Computed values

Crystal & Symmetry & System & Method & Remark & Principal ²⁹Si hyperfine value (smallest in size) [MHz] & Principal ²⁹Si hyperfine value (middle in size) [MHz] & Principal ²⁹Si hyperfine value (largest in size) [MHz] \\
\hline
diamond cubic elemental silicon & - & complex of interstitial chlorine and substitutional selenium ($\mathrm{Cl_{i}}$–$\mathrm{Se_{Si}}$), charge 0, spin 1/2, about Cs symmetry, nucleus: Si with 3 Si at 2.33 to 2.36 Å and 1 Se at 2.46 Å, with the most spin, mean of 2 alike & HSE & probably depends on the cell's size; sensitive to the k-mesh; the isotropic part lacks core polarization & -0.64 & -0.72 & -19.5 \\
orthorhombic disilicon dinitride oxide & Cmc2$_{1}$, no. 36 & complex of phosphorus replacing silicon and phosphorus replacing silicon (PSi–PSi), charge -1, spin 1/2, about C1 symmetry, nucleus: Si with 1 O at 1.63 Å and 3 N at 1.71 to 1.74 Å, 2.98 Å from the atom with the most spin & HSE & this charge is never the stable one; the isotropic part lacks core polarization & -52.3 & -52.7 & -60.5 \\
zircon-type hafnium(IV) silicate & - & complex of an oxygen vacancy defect and titanium replacing hafnium (VO–TiHf), charge +1, spin 1/2, about Cs symmetry, nucleus: Si with 4 O at 1.63 to 1.65 Å, 3.56 Å from the atom with the most spin & HSE & the isotropic part lacks core polarization & -5.87 & -5.95 & -7.76 \\
β-trisilicon tetranitride & - & complex of germanium replacing silicon and carbon replacing silicon (GeSi–CSi), charge +1, spin 1/2, about C1 symmetry, nucleus: Si with 4 N at 1.72 to 1.74 Å, 3.34 Å from the atom with the most spin & HSE & the isotropic part lacks core polarization & 2.22 & 3.97 & 4.09 \\
alpha-quartz SiO2 & P3221 & Hf on Si's site next to Zr on Si's site, charge +1, spin 1/2, about C1 symmetry, nucleus: Si with 4 O at 1.60 to 1.62 Å, 3.28 Å from the atom with the most spin & HSE & the isotropic part lacks core polarization & 0.61 & 1.83 & 1.98 \\
4H-SiC & P63mc & B on C's site next to P on C's site, 4H polytype, charge +1, spin 1/2, on the quasi-cubic site of C and the quasi-cubic site of C, about C1 symmetry, nucleus: Si with 2 C at 1.84 to 1.85 Å, 1 B at 1.93 Å and 1 P at 2.17 Å, 1.93 Å from the atom with the most spin & HSE & the isotropic part lacks core polarization & -12.2 & -14.4 & -40.6 \\